Computed values

Formula, Symmetry, System, Theory, Result, experiment
ordered GaAs0.25Sb0.75, Pmm2, -, r2SCAN, "lowest q = 0 optical phonon frequency ν_opt (minus sign if imaginary) 56.15 1/cm; κl,avg (300 K) 21.65 W m⁻¹ K⁻¹; lattice thermal conductivity (κxx + κyy + κzz)/3 at 300 K with one isotope per element 22.04 W m⁻¹ K⁻¹", "GaAs0.25Sb0.75 (alloy, F-43m): thermal conductivity = 0.058 W/(cm K) (ceramic, 300 K, total, hot pressed)"
RbKSe5, Cm, -, PET-OMat-S (machine-learned potential), lowest q = 0 optical phonon frequency ν_opt (minus sign if imaginary) 37.07 1/cm, -
ZrSe2I2, C2/m, +1% biaxial strain parallel to (001), rVV10, lowest q = 0 optical phonon frequency ν_opt (minus sign if imaginary) 41.46 1/cm, -
HfWSi2C4, P3m1, -, r2SCAN, lowest q = 0 optical phonon frequency ν_opt (minus sign if imaginary) 58.52 1/cm, -
FeRh2In, P4/mmm, at 6 GPa, r2SCAN, lowest q = 0 optical phonon frequency ν_opt (minus sign if imaginary) 142.8 1/cm, -
Lu5YO9, P31m, -, r2SCAN, "lowest q = 0 optical phonon frequency ν_opt (minus sign if imaginary) 78.67 1/cm; κl,avg (300 K) 3.333 W m⁻¹ K⁻¹; κ_lat ⊥ c at 300 K 3.586 W m⁻¹ K⁻¹; c-axis component of the lattice thermal conductivity tensor at 300 K 2.826 W m⁻¹ K⁻¹; lattice thermal conductivity (κxx + κyy + κzz)/3 at 300 K with one isotope per element 3.335 W m⁻¹ K⁻¹", -
Ta4Mn, I4/m, -, r2SCAN, lowest q = 0 optical phonon frequency ν_opt (minus sign if imaginary) 119.0 1/cm, -
ordered In0.2Ga0.8P0.8Sb0.2, R3m, -, PET-OMAD-S (machine-learned potential), lowest q = 0 optical phonon frequency ν_opt (minus sign if imaginary) 31.86 1/cm, -